Computed values

DFT (r2SCAN) run on Cd4MnS4Se (1 0 0) (I-4), film thickness 13.8 Å finished: surface energy γ = 0.8 J m-2
DFT-PBEsol run on Rb2NaRhBr6 (P-3m1), neutral F interstitial, 30-atom cell finished: total magnetic moment per cell = 1 μB, largest atomic spin magnetic moment = 0.234 μB
MACE-MPA-0 (machine-learned potential) run on Ti4SnBiN2 (P-6m2) (remark: without LO-TO splitting) finished: highest Γ-point phonon frequency = 473 cm-1
DFT-PBEsol run on LiFe3C (Pm-3m) finished: atomic volume = 10 A^3/atom